First-principles data

r²SCAN+rVV10 gives C16H12O5Zn (P2/c) an average volume per atom of 9.6 Å3/atom.
r2SCAN predicts that Hf3PtAl3Ge2 (P-62m) has an average volume per atom of 17.2 Å3/atom.
r²SCAN+rVV10 predicts that C32H22O2 (P-1) has an average volume per atom of 9.0 Å3/atom.
r²SCAN+rVV10 gives Ba3O2Cl2 (C2/m) an average volume per atom of 29.9 Å3/atom.
r2SCAN gives TiFePtAl (F-43m) an average volume per atom of 13.9 Å3/atom.
r2SCAN gives Zr5NbC6 (C2/m) an average volume per atom of 12.7 Å3/atom.
r²SCAN+rVV10 gives Y6IrSb2 (P-62m) an average volume per atom of 27.0 Å3/atom.
r2SCAN gives NpCu5Al7 (Imm2) an average volume per atom of 14.7 Å3/atom.
r2SCAN predicts that Ba2(OH)2BrCl (P3m1) has an average volume per atom of 22.9 Å3/atom.
r²SCAN+rVV10 predicts that Cs3GaS3 (C2/m) has an average volume per atom of 34.2 Å3/atom.
r2SCAN predicts that RaPr2PdO5 (P4/mbm) has an average volume per atom of 15.6 Å3/atom.
r2SCAN gives LiCa2NS (P4/mmm) an average volume per atom of 17.5 Å3/atom.